Crystal	Space group	Case	Theory	Remark	Result
hexagonal Fe6AlGe	No. 187	neutral Fe-site vacancy (VFe) (site 1 of 2), 24-atom host supercell, chemical potentials taken from the elemental phases	r2SCAN+rVV10	-	E_f 1.4 eV
(0 1 0) orthorhombic ordered Si0.5Ge0.25Sn0.25 surface	No. 42	H-capped slab of thickness 4.8 Å	r²SCAN	-	nucleus-to-nucleus film thickness excluding hydrogen atoms 3.535 Å; d_min (non-H atoms only) 2.406 Å
tetragonal Fe3PtNi3	No. 107	Pd atom occupying a Ni lattice site (PdNi) (next to 8 Fe and 4 Ni), 1/15 substitution	GAM	-	electronic density of states near the Fermi level (within about 0.4 eV) 0.988 states/eV per atom; DOS spin polarization near EF -65.91 %; M_tot per cell 54.11 μ_B; largest local magnetic moment (spin contribution) 2.969 μ_B
(1 1 0) tetragonal WPt5Cu4 surface	No. 123	7.8 Å thick film	HSE	-	calculated VBM–CBM gap 0.0 eV
(11-20) rhombohedral KAcSeTe surface	No. 160	4.6 Å thick film	GGA-PBEsol	-	EA 2.3 eV
hexagonal InGaSeTe	No. 186	-	LDA	-	calculated Eg (direct) 0.402 eV
TiCrIrZn	F-43m	-	GGA-PBEsol	-	unit cell dimension a 6.039 Å; crystal density 10.78 g/cc; average nearest-neighbor distance 2.615 Å; shortest interatomic distance d_min 2.615 Å
triclinic ordered Hf0.4Zr0.6Se2	No. 2	S atom occupying a Se lattice site (SSe) (site 3 of 5), 1/20 substitution	vdW-DF-cx	doubtful: it includes the strain energy of another functional's geometry	substitutional energy -0.5 eV
rhombohedral Li2SiTeO6	No. 146	neutral Li-site vacancy (VLi) (6-fold site), 70-atom simulation cell	PBE0-1/3	-	calculated E_gap (HOMO-LUMO) 0.000 eV; M_tot per cell 1 μ_B; largest local magnetic moment (spin contribution) 0.212 μ_B
Au2SnBi	P-6m2	-	GGA-PBEsol	without LO-TO splitting	top zone-centre optical mode 158 cm⁻¹
(1 1 0) orthorhombic CoPt3Cu2 surface	No. 25	6.5 Å thick film	GGA-PBEsol	-	average nearest-neighbor distance 2.559 Å; film thickness measured between the outermost atomic centers 4.494 Å; shortest interatomic distance d_min 2.498 Å
VCr4Al	-	film, in (101) orientation,, roughly 8 Å in thickness, outermost Cr sites occupied by W	MS-B86bl	-	E_vac − EF 3.8 eV